Computed values

## wurtzite GaN (P63mc), In substituting for Ga, 1 in 18
DFT (PBEsol) results
remark: doubtful: it includes the strain energy of another functional's geometry
ΔE_sub: 1.48 eV

## Co₄NbTi (F4̄3m), point defect Sc_Nb, 1-in-4 replacement
revPBE results
remark: doubtful: it includes the strain energy of another functional's geometry
ΔE_sub: -0.27 eV

## pentlandite nonacobalt octasulfide, point defect Ni_Co (6-fold site), 1-in-18 replacement
PET-OMat-S (machine-learned potential) results
ΔE_sub: 0.19 eV

## WMo3Se2Te6 (P3m1), Sc substituting for W, 1 in 4
r²SCAN+rVV10 results
remark: doubtful: it includes the strain energy of another functional's geometry
ΔE_sub: -1.50 eV

## ordered Ge₀.₂₅Si₀.₇₅O₂ (Cmmm), point defect Nb_Ge, 1-in-4 replacement
DFT (PBEsol) results
remark: doubtful: it includes the strain energy of another functional's geometry
ΔE_sub: -1.54 eV

## BiAu₂In (P6̄m2), point defect Cd_In, 1-in-8 replacement
r2SCAN meta-GGA results
remark: doubtful
ΔE_sub: 0.00 eV

## Hg2SSe (P3m1), Al substituting for Hg (next to 1 S and 3 Se), 1 in 16
SevenNet-l3i5 (machine-learned potential) results
ΔE_sub: -1.69 eV

## MoNbSe₃Te (P3m1), point defect As_Se (site 1 of 3), 1-in-12 replacement
MACE-MPA-0 (machine-learned potential) results
remark: doubtful: it includes the strain energy of another functional's geometry
ΔE_sub: 1.48 eV

## ordered AlP₀.₅Sb₀.₅ (P4̄m2), point defect Ge_Sb, 1-in-8 replacement
rVV10 results
ΔE_sub: 0.68 eV

## Ge2SiN4 (Pm), Al substituting for Ge (site 3 of 4), 1 in 12
DFT (PBE) results
ΔE_sub: -1.32 eV

## C15 Zn₂Mg (Fd3̄m), point defect Ti_Mg, 1-in-8 replacement
r2SCAN meta-GGA results
ΔE_sub: -0.19 eV

## AlInSbAs (P3m1), point defect Cd_In (next to 3 As and 1 Sb), 1-in-9 replacement
DFT-LDA results
remark: doubtful: it includes the strain energy of another functional's geometry
ΔE_sub: 0.23 eV

## GaLi₅N₂Te (P4/mmm), point defect Cl_Te, 1-in-4 replacement
DFT (PBEsol) results
ΔE_sub: -1.37 eV

## ordered TaAs₀.₇₅P₀.₂₅ (C2), point defect Ge_As (site 2 of 2), 1-in-12 replacement
r²SCAN+D3(BJ)-ATM results
remark: doubtful
ΔE_sub: 1.17 eV

## GaInAl₂TeSe₃, point defect Sn_Al (next to 1 Ga and 3 Se) in a sheet, 1-in-8 replacement
PBEsol+D3(BJ) results
remark: doubtful: it includes the strain energy of another functional's geometry
ΔE_sub: 1.47 eV

## AlGa₂In₂P₅ (Cm), point defect Ti_In (site 1 of 2), 1-in-6 replacement
DFT (PBEsol) results
ΔE_sub: -0.18 eV

## WSSe (P3̄m1), point defect As_S, +1.5% biaxial strain in the (0001) plane (indexed on the ordered cell), 1 in 8
PBE+D3(BJ) results
ΔE_sub: 1.96 eV

## ordered Sn₀.₅Ge₀.₅ (F4̄3m), point defect Al_Sn, 1-in-16 replacement
SevenNet-l3i5 (machine-learned potential) results
ΔE_sub: -0.27 eV

## In2BrI (Amm2), Se substituting for Br, 1 in 6
DFT (PBE) results
remark: doubtful
ΔE_sub: 1.38 eV

## ordered Ge₀.₂₅Sn₀.₇₅O₂ (Immm), point defect P_O (site 3 of 3), 1-in-16 replacement
PBE+D3 results
remark: doubtful: it includes the strain energy of another functional's geometry
ΔE_sub: 5.52 eV

## rhombohedral tetraaluminium tricarbide, point defect P_C (5-fold site), (0001)-oriented, in-plane biaxial strain of +1.5%, 1 of 12 sites doped
DFT (PBEsol) results
ΔE_sub: 1.49 eV

## Cd3ZnSe4 (P3m1), Ag substituting for Cd (site 1 of 3), 1 in 12
PET-OMat-S (machine-learned potential) results
ΔE_sub: 1.30 eV

## Ta₂HfC₃ (C2/m), point defect O_C (site 1 of 2), 1-in-15 replacement
DFT (PBE) results
ΔE_sub: -2.54 eV

## tetragonal diplatinum silicide, point defect Ga_Si, 1-in-8 replacement
DFT (PBE) results
remark: doubtful: it includes the strain energy of another functional's geometry
ΔE_sub: 0.53 eV

## delta-Al₃Pd₂, point defect Zn_Al (6-fold site), 1-in-18 replacement
PET-OMAD-S (machine-learned potential) results
ΔE_sub: 0.65 eV

## Al₄Ga₂PAs₅ (Cm), point defect Sb_As (site 1 of 5), 1-in-15 replacement
PET-MAD-S 1.6 (machine-learned potential) results
ΔE_sub: 0.97 eV

## V₃Bi₃N₈ (Pm), point defect Sb_Bi (site 1 of 3), 1-in-6 replacement
PET-OMat-S (machine-learned potential) results
ΔE_sub: -0.33 eV

## ZrO₂ (zirconium oxide) (P4₂/nmc), point defect La_Zr, 1-in-8 replacement
DFT-LDA results
ΔE_sub: 3.35 eV

## Ti3Nb2N5 (C2/m), S substituting for N (site 3 of 3), 1 in 15
DFT (PBEsol) results
ΔE_sub: 2.52 eV

## BiSbSeTe₂, point defect Sn_Sb in a sheet, 1-in-4 replacement
BLYP+D3 results
remark: doubtful: it includes the strain energy of another functional's geometry
ΔE_sub: -0.05 eV

## Sc₃YB₈ (P6/mmm), point defect N_B (site 1 of 2), 1-in-16 replacement
LAK results
remark: doubtful: it includes the strain energy of another functional's geometry
ΔE_sub: 1.00 eV

## ordered Ge₀.₅Si₀.₅O₂ (Cmmm), point defect F_O (next to 2 Ge and 1 Si), 1-in-16 replacement
PBE+D3(BJ) results
remark: doubtful: it includes the strain energy of another functional's geometry
ΔE_sub: 2.21 eV